Calculated properties

PBE gives CoNiIn₂ (space group P4/mmm, #123) (remark: doubtful: it includes the strain energy of another functional's geometry) a formation energy from the elements of 0.06 eV per atom. MACE-MPA-0 (machine-learned potential) gives Li2AgAl (space group F-43m) a formation energy from the elements of -0.25 eV per atom. LDA predicts that a sheet of LaTe3 (space group Cmcm) (1 layer) has a formation energy from the elements of -1.07 eV per atom. optB88-vdW predicts that a (110) film of CuZnO2 (about 8 Å thick ({110} on the underlying tetragonal axes)) (remark: doubtful: the gap is so narrow that the bands may be crossed or inverted) has a calculated electronic band gap of 0.10 eV.